Computed values

tetragonal Y2VPO8 (space group I-4m2), substitutional nitrogen impurity at the phosphorus site, 1-in-4 replacement by TM (remark: doubtful: it includes the strain energy of another functional's geometry) → energy of substitution 9.97 eV
monoclinic Zr2Nb2WC5 (space group Cm) by DFT (r2SCAN) → near-Fermi-level density of states (DOS, window half-width ≈ 0.4 eV) 0.291 states/eV per atom
SnPbSi6C4Ge4 (space group Amm2) by MS2 (remark: doubtful: it includes the strain energy of another functional's geometry) → SnSi3C2Ge2–PbSi3C2Ge2 mixing energy (Fmm2 endmembers as reference) 1.131 meV atom⁻¹
tetragonal Be2CuGaS4 (space group I-42m) by DFT-PBEsol → incompressibility 93 GPa
rhombohedral Ni2InTaO6 (space group R3), substitutional sulfur impurity at the oxygen site (site 1 of 2), 1-in-24 replacement by r2SCAN+rVV10 → total magnetization of the cell 0.000 μB, highest spin moment of any atom 1.650 μB
tetragonal TlInF3 (space group I4/mmm), (100) facet, 6.5-Å-thick slab by DFT (r2SCAN) → surface energy per unit area 0.36 J/m²
monoclinic CsAuClF2 (space group C2/m), (010) facet, 9.8-Å-thick slab by r2SCAN+SOC → electron affinity (EA) 4.97 eV
orthorhombic K3NbSe2Te2 (space group Fmm2), (110) facet, 8.1-Å-thick slab by hybrid DFT (HSE06) → electron affinity (EA) 3.36 eV